First-principles data

| Formula | System | Method | Remark | out-of-plane polar cation–anion displacement in cation layer 7 [Å] | out-of-plane polar cation–anion displacement in cation layer 8 [Å] | out-of-plane polar cation–anion displacement in cation layer 9 [Å] | out-of-plane polar cation–anion displacement in cation layer 10 [Å] | out-of-plane polar cation–anion displacement in cation layer 11 [Å] | out-of-plane polar cation–anion displacement in cation layer 12 [Å] |
|---|---|---|---|---|---|---|---|---|---|
| shorted PbTiO3-based FeCAP (P4mm phase, (001) orientation) with Rh(001) electrodes | 16 cation-plane slab terminated by TiO2 at the bottom and PbO at the top, Rh electrodes (fcc) strained in-plane to the film, abrupt interfaces, single domain, P up (away from the bottom interface), planes counted starting at the interface P points away from | r²SCAN+rVV10 | not checked against measurements | 0.34 | 0.47 | 0.34 | 0.47 | 0.34 | 0.47 |
| shorted PbZr0.5Ti0.5O3-based FeCAP (P4mm phase, (001) orientation) with Ir(001) electrodes | 17 cation planes thick, ending in PbO, ordered alloy, fcc Ir strained to fit the film, abrupt single-domain model, planes counted from the interface that the polarization points away from | r²SCAN+rVV10 | not checked against measurements | 0.49 | 0.37 | 0.49 | 0.37 | 0.49 | 0.37 |